Computed values

Calculations on a Ga atom (bonded to 4 O; 2.21 Å from the defect) at interstitial H (charge +1; as a hydroxyl; nearest metals Ga at 2.2 Å, Zn at 2.3 Å, Zn at 2.4 Å, In at 3.1 Å and Ga at 3.1 Å) in low-density amorphous InGaZnO4 (4.75 g/cm³) with HSE06 on r2SCAN geometries (remark: such values missed their lab check; a learned potential made the glass; includes a lasting rearrangement of the glass) yield a NQCC C_Q for Ga-71 of 20.8 MHz. With r2SCAN with semicore states, we obtain for a Ga atom (bonded to 5 O at 1.86 to 2.11 Å) in amorphous mixed oxide of indium, gallium and zinc in the atomic proportions 1:3:2 (defect-free quenched configuration #3) (remark: such values missed their lab check; a learned potential made the glass; the sign means little, as η is near 1) a NQCC C_Q for Ga-71 of -12.3 MHz. Calculations on a Ga atom (bonded to 4 O; 3.76 Å from the defect) at interstitial H (charge -1; as a hydroxyl; nearest metals Ga at 2.4 Å, Ga at 2.7 Å, Ga at 2.8 Å, Ga at 2.9 Å and Ga at 3.1 Å) in amorphous Ga2O3 with LAK on r2SCAN geometries (remark: such values missed their lab check; a learned potential made the glass; metals trap two of the electrons, and in HSE06 such forms are almost never as stable as charge +1) yield a NQCC C_Q for Ga-71 of -14.6 MHz.